Calculated properties

GaAl6N7 (Imm2), Si substituting for Al (site 3 of 3), 8.33% Si by GGA-PBEsol → theoretical width of the largest electronic gap close to E_F 2.998 eV, theoretical energy separation between the highest filled and lowest empty states 0.000 eV
cubic RbCdF3 (Pm-3m) by DD-RSH-CAM → theoretical width of the largest electronic gap close to E_F 8.750 eV, theoretical energy separation between the highest filled and lowest empty states 8.750 eV
Pt2SSe (P-4m2), O(S) defect, sublattice concentration 1/8 by HSE → theoretical width of the largest electronic gap close to E_F 1.427 eV, theoretical energy separation between the highest filled and lowest empty states 1.427 eV
SnGeO2 (P4/nmm), In substituting for Sn, 1 in 8 by DD-RSH-CAM (remark: doubtful) → theoretical width of the largest electronic gap close to E_F 0.449 eV